Simulation summary

perovskite YGaO$_{3}$ by r²SCAN => (∂E$_{g}$/∂T)_V at room temperature -0.74 meV/K, fixed-lattice el-ph contribution to ΔE$_{g}$(ZPR) -489 meV, electron-phonon renormalization of the band gap at room temperature (fixed lattice) -602 meV
ZnAlPS (space group R3m, rhombohedral) by r²SCAN => slope of E$_{g}$(T) at room temperature from lattice expansion alone 0.03 meV/K, ΔE$_{g}$ from zero-point lattice expansion 11 meV, ΔE$_{g}$(300 K) from thermal expansion (incl. zero-point) 16 meV
AgAuP$_{3}$ (space group C2/m, monoclinic) by r²SCAN (remark: By 300 K the gap moves by over half of itself, which is too much for a theory of second order) => (∂E$_{g}$/∂T)_V at room temperature 0.27 meV/K, fixed-lattice el-ph contribution to ΔE$_{g}$(ZPR) -7 meV, electron-phonon renormalization of the band gap at room temperature (fixed lattice) 68 meV
Li$_{2}$TaNbO$_{6}$ (space group R3, rhombohedral) by r²SCAN => dE_g/dT at room temperature -1.03 meV/K, band gap ZPR -684 meV, vibrational correction to the energy gap at room temperature including zero-point motion -858 meV, change in band gap from 0 to 300 K -174 meV, average electronic dielectric constant 4.80